alpha-quartz germanium oxide (P3₁21, no. 152), Al–P complex (Al_{Ge}–P_{Ge}), charge 0, C1 symmetry, local vibrational mode: the 8th highest of 12, in a phonon gap
functional: r2SCAN meta-GGA
remark: its lab check passed, but had no case like this
Δω_harm (¹⁶O → ¹⁸O at an O site 1.55 Å from the defect P): -7.3 cm⁻¹

hexagonal La2O3 (P-3m1), Ge on La's site next to Ge on La's site, charge -2, on the O site with 4 La at 2.37 to 2.45 Å, atom: Ge with 3 O at 1.93 to 1.95 Å, part of the defect
functional: PBEsol ΔSCF on r2SCAN geometries
remark: such values missed their lab check
Ge 2p BE shift referenced to the germanium-on-lanthanum defect with charge +1: -1.26 eV

amorphous 2:3:1 indium-gallium-zinc oxide, In atom (bonded to 5 O; 3.21 Å from the defect) at interstitial H (charge -1; as a hydroxyl; nearest metals Ga at 2.3 Å, Ga at 2.3 Å, Ga at 2.7 Å, In at 2.8 Å and In at 2.9 Å)
functional: r2SCAN meta-GGA
remark: such values missed their lab check, which had only other elements; a learned potential made the glass; metals trap two of the electrons, and in HSE06 such forms are almost never as stable as charge +1
¹¹⁵In quadrupolar coupling constant C_Q: 250 MHz
asymmetry parameter of the nuclear quadrupole interaction: 0.34

an O vacancy in amorphous In-Ga-Zn oxide (In:Ga:Zn = 2:1:2), mean over 5 sites with 2 In + 1 Ga + 1 Zn around the O site
functional: HSE06 hybrid DFT
remark: a learned potential made the glass; not checked against measurements
lowest single-hop migration barrier of the vacancy in charge state +2: 0.76 eV

GaAs (F-43m), Au on Ga's site at the Ga core of the 30° Shockley partial, Burgers vector 1/6⟨112⟩, line along ⟨110⟩, glide plane (111), core structure: glide set, with its core atoms paired along the line, one defect per 16.0 Å of line
functional: HSE06 on r2SCAN geometries
remark: not checked against measurements
charge transition level ε(-1/-2) in the bulk, relative to the VBM: 0.70 eV

clean TiN(100) surface, O atom (in C4H10AlO; bonded to C and Al, and to Ti of the surface) of the adsorbed product of the step AlMe2(OiPr) → AlMe(OiPr)* + Me*, 0.86 nm⁻² coverage
functional: r2SCAN on r2SCAN+rVV10 geometries
remark: the program warned about the relaxation's electronic state; the product may have lower forms; the hole is probably overscreened in this small cell
QTAIM charge of O in the presence of the core hole, including the hole's charge: -0.81 e
change in adsorbate Bader electron population from the ground state to the core-hole state (overestimates electron transfer): 0.39

aqueous equilibrium [Ce(C5H7O2)(H2O)6]³⁺ + H2O ⇌ [Ce(C5H7O2)(OH)(H2O)6]²⁺ + H⁺, ligand, in any protonation state: acetylacetonate
functional: LC-ωPBE-D3(BJ)/SMD//B3LYP-D4 with no outer waters and a literature proton hydration energy
remark: the same calculation in ωB97M-V/SMD missed its lab check; the method's mean absolute error on like measurements is 4.1 log units
negative base-10 logarithm of the acid dissociation constant at 25 °C: 0.7

MgSiO₃ in the amorphous state, one H2O molecule, lowest-energy interstitial site of one cell, centre 2.4 Å from the nearest pristine host atom, shortest contact with the host H···O 1.79 Å
functional: r2SCAN+rVV10
remark: not checked against measurements; a learned potential made the glass; for the intact gas, which may also react with the glass
solution energy (relative to the free gas, negative if bound): -0.91 eV
solution-energy zero-point correction ΔE_ZPE: 0.14 eV

reaction HF* → F* + H* on Si-terminated PtSi(011) (axes b < a < c) precovered with 5.7 F per nm², surface cell area 1.58 nm²
functional: optB88-vdW//rev-vdW-DF2
remark: the same calculation in rev-vdW-DF2 missed its lab check on clean surfaces' barriers; the surface itself rearranges; the layer rearranges into a lower form than its reference; an adsorbed state may be short-lived; counts from the reactant's rearranged layer; the top may be too high, as its layer is in a higher form than the reactant's
Ea,rev (from separately adsorbed products): 1.69 eV

alpha-Al2O3 (R-3c), N on O's site next to Zn on Al's site, charge -1, spin 1/2, about C1 symmetry, nucleus: O with 3 Al at 1.82 to 1.92 Å and 1 Zn at 1.96 Å, 2.9 Å from the atom with the most spin
functional: PBEsol on HSE06 geometries
a_iso(¹⁷O): -12.5 MHz
anisotropic part b of the ¹⁷O hyperfine interaction (A∥ = a_iso + 2b): -5.62 MHz
oxygen-17 quadrupole coupling constant (QCC): 2.31 MHz
Voronoi atomic spin population ρ: 0.033 electrons

4H-SiC (P63mc), Mg on Si's site next to vanadium (V, which isn't a vacancy) on Si's site, 4H polytype, charge -2, spin 1/2, on the quasi-cubic site of Si and the quasi-cubic site of Si, about C1 symmetry, nucleus: Si with 4 C at 1.86 to 1.89 Å, 3.07 Å from the atom with the most spin, mean of 2 alike
functional: HSE06 hybrid DFT
remark: the isotropic part lacks core polarization
²⁹Si isotropic hf coupling (Axx + Ayy + Azz)/3: -31.7 MHz
²⁹Si anisotropic hyperfine parameter b (with A∥ = a + 2b): -1.62 MHz

near-interface Ga dangling bond (N3 backbonds) + SH, Si₃N₄ on polar GaN, at a depth of 0.6 Å in GaN, measured from interface 1 between its Ga face (0001) and Si₃N₄
functional: HISS
remark: one site in one model; the site was built around H, so may be tight; a lower structure may be missing; not checked against measurements
passivation reaction energy (negative if exothermic) exchanging atoms with orthorhombic S8 and H2 molecules (Fermi level at mid-gap of GaN): 0.67 eV
ΔEr of passivation by H₂S releasing 1/2 H₂ (ΔEr < 0 exothermic), EF = midgap of GaN: 1.17 eV